## interstitial P in the subsurface of ferromagnetic Ni(100), areal phosphorus concentration 1.8 nm⁻², lowest-energy configuration with the atom 2.15–4.3 Å below the surface
RPBE on rescaled rev-vdW-DF2 geometries results
remark: the same calculation in rev-vdW-DF2 missed its lab check on pure metals
E_abs = E(host + P) − E(host) − [E(PH3, gas) − 3/2 E(H2, gas)]: 1.21 eV
energy relative to adsorbed P: 3.18 eV

## interstitially dissolved Cl in the subsurface region of Ti5Si3(0001) terminated by Si and Ti, areal chlorine concentration 2.1 nm⁻², lowest-energy configuration with the atom 2.15–4.3 Å below the surface
BEEF-vdW on rescaled rev-vdW-DF2 geometries results
remark: the same calculation in rev-vdW-DF2 missed its lab check on pure metals
reaction energy for HCl(g) → Cl(absorbed) + ½ H2(g) (negative if exothermic): -0.45 eV
energy relative to adsorbed Cl: 2.16 eV

## interstitial fluorine just below the ruthenium (10-11) surface, areal fluorine concentration 1.5 nm⁻², lowest-energy configuration with the atom 2.15–4.3 Å below the surface
rev-vdW-DF2 results
remark: this method missed its lab check on pure metals; metastable, as a structure with a displaced host atom lies lower
reaction energy for HF(g) → F(absorbed) + ½ H2(g) (negative if exothermic): 5.66 eV
energy relative to adsorbed F: 6.26 eV

## interstitial fluorine just below the niobium (110) surface, areal fluorine concentration 1.6 nm⁻², lowest-energy configuration with the atom in the first 2.15 Å below the surface
rev-vdW-DF2 results
remark: this method missed its lab check on pure metals
reaction energy for HF(g) → F(absorbed) + ½ H2(g) (negative if exothermic): 1.65 eV
energy relative to adsorbed F: 3.70 eV